Computed values

- ZrTiGeSi3 [No. 5]: MACE-MPA-0 (machine-learned potential) shear modulus (VRH average) 86.66 GPa, VRH Young's modulus 215.2 GPa, ν_VRH 0.242, longitudinal sound velocity vl (polycrystalline) 6.985 km s⁻¹, polycrystalline shear wave velocity 4.076 km s⁻¹, θD from elastic constants 537.5 K
- VTe2H [No. 160]: PET-OMat-S+D3(BJ) (machine-learned potential) shear modulus (VRH average) 35.05 GPa, VRH Young's modulus 87.67 GPa, elastic stiffness constant C11 146.9 GPa, elastic stiffness constant C12 42.81 GPa, elastic stiffness constant C13 26.02 GPa, elastic stiffness constant C33 76.18 GPa
- LiBaAlF6 [No. 149]: DFT-PBEsol shear modulus (VRH average) 25.51 GPa, VRH Young's modulus 66.73 GPa, elastic stiffness constant C11 88.36 GPa, elastic stiffness constant C12 36.75 GPa, elastic stiffness constant C13 43.40 GPa
- ScSbSe3 [No. 8]: rVV10 shear modulus (VRH average) 22.13 GPa, VRH Young's modulus 55.84 GPa, ν_VRH 0.262
- CdHgZn2Te3Se [No. 6]: GAM shear modulus (VRH average) 15.39 GPa, VRH Young's modulus 39.86 GPa, max. Γ phonon freq. (computed cell) 161.2 cm-1, formation energy referenced to the Pm phases of CdHgZn2Te4 and CdHgZn2Se4 -4.016 meV/atom, ν_VRH 0.295, longitudinal sound velocity vl (polycrystalline) 3.067 km s⁻¹
- NiAuSn2 [No. 59]: SevenNet-l3i5 (machine-learned potential) shear modulus (VRH average) 13.39 GPa, VRH Young's modulus 38.09 GPa, ν_VRH 0.422, longitudinal sound velocity vl (polycrystalline) 3.172 km s⁻¹, polycrystalline shear wave velocity 1.164 km s⁻¹, θD from elastic constants 143.3 K
- La2ZnSi [P21/m]: MACE-MPA-0 (machine-learned potential) shear modulus (VRH average) 19.86 GPa, VRH Young's modulus 51.82 GPa, ν_VRH 0.304, longitudinal sound velocity vl (polycrystalline) 3.491 km s⁻¹, polycrystalline shear wave velocity 1.851 km s⁻¹, θD from elastic constants 206.4 K
- AuAg4 [I4/mmm]: PET-OMat-S (machine-learned potential) shear modulus (VRH average) 21.81 GPa, VRH Young's modulus 60.79 GPa, elastic stiffness constant C11 129.7 GPa, elastic stiffness constant C12 66.13 GPa, elastic stiffness constant C13 88.59 GPa, elastic stiffness constant C33 111.9 GPa
- WMo2Se6 [No. 8]: MACE-MPA-0+D3(BJ) (machine-learned potential) shear modulus (VRH average) 35.37 GPa, VRH Young's modulus 88.51 GPa, ν_VRH 0.251
- Y3PdPtCd4 [No. 8]: PET-OMAD-S (machine-learned potential) shear modulus (VRH average) 27.44 GPa, VRH Young's modulus 73.14 GPa, max. Γ phonon freq. (computed cell) 196.7 cm-1, formation energy referenced to the C2/m phases of Y3Pd2Cd4 and Y3Pt2Cd4 -1.306 meV/atom, ν_VRH 0.333, longitudinal sound velocity vl (polycrystalline) 3.585 km s⁻¹
- Nb2Cr6Sn [No. 71]: PET-OMat-S (machine-learned potential) shear modulus (VRH average) 71.73 GPa, VRH Young's modulus 189.8 GPa, max. Γ phonon freq. (computed cell) 317.9 cm-1, formation energy referenced to the I4/mmm phases of Nb8Sn and Cr8Sn 17.15 meV/atom, ν_VRH 0.323, longitudinal sound velocity vl (polycrystalline) 5.829 km s⁻¹
- PtNi3 [R-3m]: EAM (force field) shear modulus (VRH average) 70.12 GPa, VRH Young's modulus 189.4 GPa, elastic stiffness constant C11 263.0 GPa, elastic stiffness constant C12 185.1 GPa, elastic stiffness constant C44 103.9 GPa, ν_VRH 0.350
- Hf3Zr3CoAlIn [No. 174]: MACE-MPA-0 (machine-learned potential) shear modulus (VRH average) 44.90 GPa, VRH Young's modulus 118.3 GPa, max. Γ phonon freq. (computed cell) 241.2 cm-1, ν_VRH 0.317, longitudinal sound velocity vl (polycrystalline) 4.285 km s⁻¹, polycrystalline shear wave velocity 2.216 km s⁻¹
- Ti10PdPt [No. 12]: EAM (force field) shear modulus (VRH average) 30.80 GPa, VRH Young's modulus 85.61 GPa, max. Γ phonon freq. (computed cell) 296.5 cm-1, ν_VRH 0.390, longitudinal sound velocity vl (polycrystalline) 5.244 km s⁻¹, polycrystalline shear wave velocity 2.230 km s⁻¹
- Ti3PdNi2 [No. 123]: EAM (force field) (remark: doubtful: it relaxed to a cell whose proportions differ from the given one's by over 8%) shear modulus (VRH average) 35.93 GPa, VRH Young's modulus 98.69 GPa, elastic stiffness constant C11 146.0 GPa, elastic stiffness constant C12 112.8 GPa, elastic stiffness constant C13 127.8 GPa, elastic stiffness constant C33 143.8 GPa
- CoAgAl2 [I-4m2]: EAM (force field) (remark: doubtful: it relaxed to a cell whose proportions differ from the given one's by over 8%) shear modulus (VRH average) 44.91 GPa, VRH Young's modulus 120.6 GPa, elastic stiffness constant C11 168.4 GPa, elastic stiffness constant C12 109.3 GPa, elastic stiffness constant C13 108.1 GPa, elastic stiffness constant C33 164.6 GPa
- Sn2PtS6 [C2/m]: MACE-MPA-0+D3(BJ) (machine-learned potential) shear modulus (VRH average) 27.57 GPa, VRH Young's modulus 69.75 GPa, ν_VRH 0.265
- Al5NP3As [Imm2]: PET-OMat-S (machine-learned potential) shear modulus (VRH average) 49.24 GPa, VRH Young's modulus 124.8 GPa, ν_VRH 0.268, HV (empirical estimate) 7.436 GPa, longitudinal sound velocity vl (polycrystalline) 7.437 km s⁻¹, polycrystalline shear wave velocity 4.190 km s⁻¹
- BeTl2GeTe4 [No. 121]: DFT-PBEsol shear modulus (VRH average) 15.61 GPa, VRH Young's modulus 39.96 GPa, elastic stiffness constant C11 44.33 GPa, elastic stiffness constant C12 20.92 GPa, elastic stiffness constant C13 18.47 GPa, elastic stiffness constant C33 72.57 GPa
- Ba2AuO2Br [R-3m]: DFT-PBEsol shear modulus (VRH average) 13.93 GPa, VRH Young's modulus 37.91 GPa, elastic stiffness constant C11 70.50 GPa, elastic stiffness constant C12 40.72 GPa, elastic stiffness constant C13 30.71 GPa
- TiAu4 [No. 87]: SevenNet-l3i5 (machine-learned potential) shear modulus (VRH average) 17.85 GPa, VRH Young's modulus 51.37 GPa, elastic stiffness constant C11 166.9 GPa, elastic stiffness constant C12 119.8 GPa, elastic stiffness constant C13 131.8 GPa, elastic stiffness constant C33 154.0 GPa
- K2LiAgSe2 [No. 115]: PET-MAD-S 1.6 (machine-learned potential) shear modulus (VRH average) 14.94 GPa, VRH Young's modulus 37.95 GPa, formation energy referenced to the P4/nmm phases of KAgSe and KLiSe 5.337 meV/atom, ν_VRH 0.270, longitudinal sound velocity vl (polycrystalline) 3.536 km s⁻¹, polycrystalline shear wave velocity 1.985 km s⁻¹
- ordered Cs0.2Rb0.8Br [No. 139]: PET-OMat-S (machine-learned potential) shear modulus (VRH average) 5.98 GPa, VRH Young's modulus 15.31 GPa, elastic stiffness constant C11 19.10 GPa, elastic stiffness constant C12 11.23 GPa, elastic stiffness constant C13 4.50 GPa, elastic stiffness constant C33 25.99 GPa
- Mn2Co8Al5In [P2/m]: SevenNet-0 (machine-learned potential) shear modulus (VRH average) 58.74 GPa, VRH Young's modulus 157.4 GPa, max. Γ phonon freq. (computed cell) 314.1 cm-1, formation energy referenced to the R-3m phases of MnCo4In3 and MnCo4Al3 26.94 meV/atom, ν_VRH 0.340, longitudinal sound velocity vl (polycrystalline) 5.816 km s⁻¹